First-principles data

- GeSb2Te (R3m): r²SCAN+rVV10 calculated least direct gap 0.49 eV
- Ag3SbS3 (P21/c): HSE06 calculated band gap 2.29 eV [experiment: Ag3SbS3 (R3c): band gap 1.77 eV (single crystal, thermal gap from intrinsic conductivity, conductivity vs temperature)]